Simulation summary

Compound, Symmetry, Case, Method, "ħω of B (softer of two modes perpendicular to the path, fixed host) [meV]", Higher vibrational energy ħω of B perpendicular to the migration path (host atoms fixed) [meV]
orthorhombic dinickel silicide (Ni2Si), "Pnma, #62", "diffusion of interstitial B, highest saddle point along the three-dimensional migration path, B adjacent to 5 Ni and 2 Si", r2SCAN, 51, 115